DFT results

When cobalt substituting for nickel in cubic NiSi2 (nickel disilicide) [Fm-3m] is calculated with LAK + defect scattering theory (remark: not checked against measurements; the real crystal may never be dilute in its defects), the residual resistivity in the dilute limit is 1.28 μΩ cm per at.%.
We ran PBEsol + defect scattering theory on phosphorus substituting for silicon in cubic Mo3Si (trimolybdenum silicide) [Pm-3n] (remark: not checked against measurements) and found that its residual resistivity in the dilute limit is 0.435 μΩ cm per at.%.
We ran PBEsol + defect scattering theory on Cl on Ca's site in Al4Ca [I4/mmm] (remark: not checked against measurements) and found that its residual resistivity in the dilute limit (averaged over directions) is 8.67 μΩ cm per at.%.
We ran r2SCAN + defect scattering theory on a chlorine interstitial in cubic W (tungsten) [Im-3m] (remark: spin-orbit coupling would change it) and found that its residual resistivity in the dilute limit is 16.1 μΩ cm per at.%.
When off-center N_Pd in orthorhombic PdSi (palladium monosilicide) [Pnma] is calculated with RPBE + defect scattering theory (remark: not checked against measurements), the residual resistivity in the dilute limit (averaged over directions) is 29.7 μΩ cm per at.%.
When off-center N_Ir in cubic Ir (iridium) [Fm-3m] is calculated with RPBE + defect scattering theory (remark: may not be converged with the cell's size), the residual resistivity in the dilute limit is 4.80 μΩ cm per at.%.
When off-center C_Al in cubic RuAl (ruthenium aluminide) [Pm-3m] is calculated with PBEsol + defect scattering theory (remark: not checked against measurements), the residual resistivity in the dilute limit is 4.98 μΩ cm per at.%.
When a nitrogen interstitial in cubic AlPd [P213] is calculated with PBEsol + defect scattering theory (remark: not checked against measurements), the residual resistivity in the dilute limit is 64.0 μΩ cm per at.%.